First-principles data

Formula	Symmetry	Functional	Result
WMo3	P2/m	EAM (force field)	volume 16 Å³ per atom
HfSiC$_2$	P3m1	DFT-PBEsol	hole mass (harmonic mean over directions) 0.492 m_e